| formula | space group | theory | result |
|---|---|---|---|
| Nb5TiGe6Sb5Te | P4mm, no. 99 | r²SCAN | ρ_calc 8.11 g/cm³; cohesive energy 4.57 eV per atom; density of states at the Fermi level 0.289 per eV per atom |
| radium nitride (Ra2N) | P-3m1, no. 164 | r²SCAN+D4 | ρ_calc 6.70 g/cm³; formation energy with respect to competing phases -48 meV/atom; density of states at the Fermi level 0.52 per eV per atom |
| B2Se3 | R32 | r²SCAN | ρ_calc 2.65 g/cm³; formation energy with respect to competing phases 54 meV/atom; cohesive energy 4.15 eV per atom |
| rhodium indium telluride (Rh3In5Te2) | I-43m, no. 217 | GGA-PBEsol | ρ_calc 9.16 g/cm³; formation energy with respect to competing phases 18 meV/atom; density of states at the Fermi level 0.48 per eV per atom |